Computed values

[GGA-PBEsol] Zn₆TeS₅ (P31m): B0 = 72 GPa
[GGA-PBEsol] TlBa₂SbO₆ (Fm3̄m), -4.5% biaxial (001) strain at constant perpendicular cell length: energy difference ΔE with respect to the unstrained lattice = 69.97 meV atom⁻¹, average in-plane stress (tensile positive) = -18.77 GPa
[PET-MAD-S 1.6 (machine-learned potential)] In₄Se₃ (Pnnm), under +3.6% shear between [010] and [001]: energy difference ΔE with respect to the unstrained lattice = 2.676 meV atom⁻¹, shear stress σs = 0.837 GPa
[optB86b-vdW] Al₂Mn₂Ba (I4/mmm), lattice parameters set to BaMn₂Sn₂ values: net magnetization = 0.0 μB per atom
[vdW-DF2] AgPdSr₂ (P4/mmm): calculated E_gap = 0.0 eV
[HSE] Ni₃C (P6₃22), +0.75% (101̄0) biaxial strain: V/N = 10 A^3/atom
[optB88-vdW] ZrPt2S2Se4 (Cm): calculated direct band gap = 0.829 eV
[HSE] IrRb₄S₄ (C2/m), lattice parameters set to Cs₄IrS₄ values: largest local spin magnetic moment μ_spin = 1.504 Bohr magnetons
[OFR2] MnFe₇ (Pmmm) (remark: doubtful: it includes the strain energy of another functional's geometry): E_form = 0.1 eV/atom
[PBEsol+DMFT] Ga₄RhLa₂Ge₂ (I4/mmm): maximum dynamically screened moment of a d shell in the paramagnetic state = 0.053 Bohr magnetons, instantaneous d-shell moment (maximum over sites) = 1.161 Bohr magnetons, quasiparticle mass enhancement 1/Z = 1.008
[r²SCAN] Ti4IrCo (P4/mmm), +3.6% shear strain between [100] and [001]: DOS near EF (about ±0.2 eV) = 0.548 states/eV per atom, spin polarization near the Fermi level = 4.15 %
[MACE-MPA-0 (machine-learned potential)] SnSr₂Sb₂ (Cmc2₁): lowest optical-branch frequency at the BZ center (negative for an imaginary mode) = 38.81 cm-1
[r²SCAN] Lu3O (P63/mcm), -1.6% biaxial strain in the (10-10) plane: lattice parameter c = 5.463 angstrom, density ρ = 10.67 g/cm³, average nearest-neighbour interatomic distance = 2.342 angstrom, smallest first-neighbour distance of lutetium = 2.317 angstrom, largest Lu–ligand distance in the first coordination shell = 2.367 angstrom, perpendicular strain ε⊥ along the (101̄0) normal = 1.202 %
[r²SCAN] TaRuPb₂O₆ (P4/mmm), at 15 GPa: DOS near EF (about ±0.2 eV) = 0.203 states/eV per atom, spin polarization near the Fermi level = -88.67 %, largest local spin magnetic moment μ_spin = 0.775 Bohr magnetons
[HSE] NiMg₂O₃ (Immm): net magnetization = 0.0 μB per atom
[r2SCAN+D3(BJ)] C3H12InN (R3m), at 3 GPa: calculated E_gap = 5.1 eV
[HSE] Bi₂O₂Te (I4/mmm): E_form = -0.8 eV/atom
[PET-OMat-S (machine-learned potential)] Cu₄AgPt₂Ru (R3̄m), +1% (112̄0) biaxial strain: energy difference ΔE with respect to the unstrained lattice = 2.367 meV atom⁻¹, average in-plane stress (tensile positive) = 2.692 GPa
[HSE] Pb₃SeO₆ (R3̄): E_form = -0.9 eV/atom
[PET-OMat-S (machine-learned potential)] BiTl₄Ag₄Cs₄Sb₃ (R3m): V/N = 38 A^3/atom
[r²SCAN] InScY₆N₈ (P2/m), under uniaxial strain of -0.8% in the [100] direction: V/N = 14 A^3/atom
[HSE] C₄H₁₂I₄N₂ (P1̄), at 1.5 GPa: calculated direct band gap = 2.769 eV
[GGA-PBEsol] In7AlAs8 (Pmm2), on the lattice of In7AlSb8: average nearest-neighbour interatomic distance = 2.669 angstrom, average distance from the As site to its 8 nearest neighbors = 3.189 angstrom
[WC] Mn5Cr (Cmmm) (remark: doubtful: it includes the strain energy of another functional's geometry): E_form = 0.1 eV/atom
[GGA-PBEsol] Ni₂Pd₆Fe (Fmmm), +2.4% (001) biaxial strain: net magnetization = 0.7 μB per atom
[rMS-RPBEl] AuRuMn₂Sb₂ (P4̄m2), [110] axis strained by +3%, remaining dimensions unchanged: net magnetization = 1.3 μB per atom
[r2SCAN+D3(BJ)] OsKOCl₄ (C2/m), under uniaxial strain of -0.8% in the [010] direction (remark: doubtful: the k-mesh, or the interpolation on it, may be too coarse): net magnetization = 0.1 μB per atom
[GGA-PBEsol] rocksaline MoMgN₂: hole effective mass (harmonic mean over directions) = 0.412 m₀
[r2SCANh] Ag₂BeGeTe₃S (P1), lattice parameters set to BeAg₂SnTe₃S values: photon energy at which the absorption coefficient reaches 10 μm⁻¹ = 1.897 eV, reflectance at 589 nm = 41.27 %, RI at 589 nm = 4.002, Im(ñ) at 589 nm = 1.496, RI at 193 nm = 2.041, Im(ñ) at 193 nm = 2.092
[HSE12] trirutile TiLi₂F₆: calculated E_gap = 7.3 eV
[r²SCAN] Tl₂GeClBr₅ (I4mm): V/N = 30 A^3/atom
[rVV10] C₂Cl₂FNS (P2₁2₁2₁), +2.4% (001) biaxial strain: energy difference ΔE with respect to the unstrained lattice = 0.992 meV atom⁻¹, average in-plane stress (tensile positive) = 0.305 GPa